compound, symmetry, case, functional, remark, ²⁵Mg NQCC [MHz], EFG asymmetry (V_xx − V_yy)/V_zz, Voronoi spin population of the atom [electrons], atomic s spin population ρ_s (PAW sphere) [electrons], local p-channel spin population (PAW-sphere projection) [electrons]
cubic MgO (magnesium monoxide), No. 225, "Ga–Ga defect pair (GaMg–GaMg), charge -1, spin 1/2, about C2h symmetry, nucleus: Mg with 6 O at 2.01 to 2.12 Å, 4.24 Å from the atom with the most spin, mean of 4 alike", hybrid DFT (HSE06), this charge is never the stable one, -4.44, 0.11, 0.004, 0.001, 0.001